[r²SCAN] ordered CdS0.75Se0.25 (C2/m), (010)-oriented surface, 3.9-Å-thick slab: ionization energy = 5.59 eV
[r²SCAN] ZrIr2Ni (P4/mmm): a-axis length = 3.930 Å, c-axis lattice parameter = 3.810 Å
[r²SCAN] VPtSe3Te (Pm), free-standing 2D crystal, 2 layers thick: magnetic moment per atom = 0.17 μB per atom
[PBEsol] BeSb2 (C2/c), substitutional Te impurity at the Sb site (Te_Sb) (site 2 of 5), substitution level 1/32: ΔE_sub = 0.13 eV